We ran r2SCAN meta-GGA on Rh$_2$CoZr$_6$ (Amm2) and found that its 4d-projected local density of states at the Fermi level per eV per zirconium atom is 0.85, its 3d-projected local density of states at the Fermi level per eV per cobalt atom is 0.49 and its 4d-projected local density of states at the Fermi level per eV per rhodium atom is 0.36.
When Ga$_2$VZr (Pnma) is calculated with r2SCAN meta-GGA, the n(Zr 4d) per atom summed over filled states is 3.1, the occupied Zr 4d band centre relative to E$_F$ is -2.02 eV, the n(V 3d) per atom summed over filled states is 3.9, the occupied V 3d band centre relative to E$_F$ is -1.35 eV, the n(Ga 4s) per atom summed over filled states is 1.0 and the occupied Ga 4s band centre relative to E$_F$ is -6.98 eV.
When Pd$_4$TiHf$_2$As$_4$ (Pm) is calculated with r2SCAN meta-GGA, the DOS(E$_F$) (with SOC) is 0.09 per eV per atom.
We ran r2SCAN meta-GGA on HoSm$_3$O$_6$ (R$\bar{3}$) and found that its formation energy from the elements is -3.8 eV atom⁻¹.